crystal  symmetry  case  theory  remark  energy relative to the Pbam structure [meV/atom]
cubic spinel Zn₂SiO₄  -  -  SevenNet-l3i5 (machine-learned potential)  -  -52.94
Sr2Mn2O5  P4/mmm  started as Cmmm  SCAN  not the ground state; doubtful: it includes the strain energy of another functional's geometry  46.21
Ta₂O₅  Cmmm  -  LDA  -  -133.2